DFT results

According to HSE06, CaBe2P2 (space group P-3m1) has a calculated band gap of 1.36 eV.
At the PBE level, U₄Si₂C₃ (space group P4/mmm) shows a largest atomic moment of 1.71 μB, a magnetisation of 0.00 T, a size of the spin polarisation at Fermi level of 0.0 % and a lead of parallel spins over the best other order of -15 meV per magnetic atom.
At the r²SCAN+rVV10 level, RbScF₄ (space group P4/mbm) shows a volume of 16.5 Å³/atom.
According to r²SCAN+U, VMoO5 (space group P4/n) has a density of 4.01 g/cm³ and an energy above competing phases of -7 meV/atom.